Simulation summary

Task: estimate the GGA-PBE result for TiWN (P3m1).
Answer: ΔHf -0.77 eV per atom

Q: What does SevenNet-0 (machine-learned potential) give for MoCo2Al (P4/mmm)?
A: The ΔHf is -0.22 eV per atom.

Q: What does GGA-PBEsol give for HfAg2In (Fm-3m)?
A: The ΔHf is -0.10 eV per atom.

Q: What does GGA-PBEsol give for NbTaMo (I4mm)?
A: The ΔHf is -0.13 eV per atom.

Task: estimate the SevenNet-0 (machine-learned potential) result for MgGeN2 (R-3m).
Answer: ΔHf -0.38 eV per atom

Task: estimate the GGA-PBEsol result for TaMo2 (I4/mmm).
Answer: ΔHf -0.17 eV per atom

Task: estimate the GGA-PBEsol result for ZrTaNb2N4 (P-6m2).
Answer: ΔHf -1.43 eV per atom

Q: What does DFT-LDA give for Zr2ScB6 (R-3m)?
A: The ΔHf is -1.05 eV per atom.